Computed values

| Crystal | Space group | Theory | Remark | ΔE_f [eV atom⁻¹] |
|---|---|---|---|---|
| TaNi2S3 | P21/m | PET-OMat-S (machine-learned potential) | doubtful: it includes the strain energy of another functional's geometry | -0.65 |